* wurtzite GaN in P63mc, K on Ga's site, charge +1, spin 3/2, about Cs symmetry, nucleus: Ga with 4 N at 1.93 to 1.95 Å, 1.95 Å from the atom with the most spin: DD-PBE0 on HSE06 geometries (remark: a state with opposed spins is lower; the ground state is unsure) quadrupole coupling eQVzz/h of ⁶⁹Ga 20.0 MHz, net spin on the atom (in its Voronoi cell) -0.007 electrons
* monoclinic gallia, pair made of gallium-site hafnium and gallium-site magnesium (HfGa–MgGa), charge +1, spin 1/2, on the Ga site with 6 O at a mean 2.00 Å and the Ga site with 6 O at a mean 2.00 Å, about C1 symmetry, nucleus: Ga with 6 O at 1.93 to 2.09 Å, 2.09 Å from the atom with the most spin: PBEsol on HSE06 geometries quadrupole coupling eQVzz/h of ⁶⁹Ga 12.9 MHz, net spin on the atom (in its Voronoi cell) -0.005 electrons